Cl on S's site next to Nb on Mo's site in 2H-MoS2 [P63/mmc] (2H polytype, at the measured lattice, charge 0, atom: Mo with 5 S at 2.39 to 2.40 Å and 1 Cl at 2.47 Å, 2.5 Å from the defect) was studied in r²SCAN ΔSCF (remark: such values missed their lab check, which had only other elements), where its change in molybdenum 3d binding energy from its perfect-crystal value equals 0.10 eV, its initial-state term of ΔEB(Mo 3d) (defective minus perfect crystal) equals 0.14 eV and its core-hole screening component of the molybdenum 3d XPS chemical shift vs. the defect-free crystal equals -0.04 eV.